DFT results

At the r2SCAN level, TbFe₂B₂ (space group No. 139) (spin polarization neglected) (remark: 4f levels left out) shows a calculated Eg of 0.00 eV.

According to r2SCAN, cubic scandium(III) nitride has an elongation of the Wulff shape of 1, an equilibrium morphology flatness of 1, an area fraction of the dominant facet family in the Wulff shape of 100 %, a Wulff-shape surface energy Σγ_hkl A_hkl/ΣA_hkl of 1.36 J/m², a nanoparticle formation energy (size 5 nm) of -2.036 eV/atom and a degree of sphericity of the equilibrium crystal habit of 0.806.

At the r2SCAN+rVV10 level, TlHoSe2 (space group R-3m) (remark: 4f moments left out) shows a net magnetization of 0.00 μB/atom.

At the r2SCAN+rVV10 level, ordered In₂Se₀.₅S₂.₅ (space group No. 59) shows an energy separation to the next conduction band at the CBM of 1.39 eV, a smallest separation ΔE_min to the next band for near-edge hole states of 0.04 eV, a hole effective mass in the lightest direction of 0.41 m₀, an effective hole mass mh* along the direction of largest mass of 5.20 m₀, a magnitude of the exchange splitting of the valence band edge of 0.00 eV and a vertical energy spacing from the valence band edge to the next band below of 0.16 eV.

At the r2SCAN level, the (113) face of YSc₄Zr (space group No. 38) shows a surface energy per unit area of 1.23 J/m².

According to r2SCAN, Al24WB7N32 (space group P1) has a shear modulus of 123 GPa and an elastic modulus (E) of 309 GPa.

At the PBEsol level, Sb₂O(SO₄)₂ (space group No. 92) shows a shear modulus of 15 GPa and an elastic modulus (E) of 34 GPa.

According to rev-vdW-DF2, PrSiI (space group No. 164) has an enthalpy of formation of -1.09 eV/atom.

According to HSE06, ordered In₀.₇₅Al₀.₂₅P (space group No. 215) has an enthalpy of formation of -0.43 eV/atom.

According to r2SCAN, RbBi₄Cu₃W₈O₃₂ (space group No. 2) has a net magnetization of 0.00 μB/atom.

At the r2SCAN+rVV10 level, Mg2HgS3 (space group Cmc21) shows a volume of 23.4 Å³ per atom.

According to r2SCAN+rVV10, InSi₂Bi (space group No. 122) has a net magnetization of 0.00 μB/atom.